First-principles data

r²SCAN gives Cu2CdSiSe4 (I-42m) a net moment of 0.0 μB per atom. r2SCAN+rVV10, with independent particles gives HgIn6Te4 (P-1) a film's extinction coefficient k at 193 nm of 1.92, a film's refractive index n at 193 nm of 0.79 and a thickness for an optical density of 3 at 193 nm of 60 nm. r²SCAN gives ZrCdTl6(001) (P4/mmm) a surface energy of 0.3 J/m². Boltzmann equation in PET-MAD, on a structure that the potential relaxed and DFT didn't, with Ca's mass set to 173 gives Ba2CaAl2O6 (R-3m) (temperature: 600, mass of: Ca, mass: 173.0) a share of the lattice thermal conductivity that is tunnelling between modes at 600 K by the Boltzmann equation in a learned potential, with one element's mass changed of 47.00 %, a share of the heat-carrying phonons' scattering that is by four-phonon collisions at 600 K by the Boltzmann equation in a learned potential, with one element's mass changed of 14.0 %, a free path beyond which half of the heat is carried at 600 K by the Boltzmann equation in a learned potential, with one element's mass changed of 8.4 nm, a lattice thermal conductivity along a at 600 K by the Boltzmann equation in a learned potential, with one element's mass changed of 1.22 W/(m K), a lattice thermal conductivity along b at 600 K by the Boltzmann equation in a learned potential, with one element's mass changed of 1.22 W/(m K) and a lattice thermal conductivity along c at 600 K by the Boltzmann equation in a learned potential, with one element's mass changed of 1.08 W/(m K).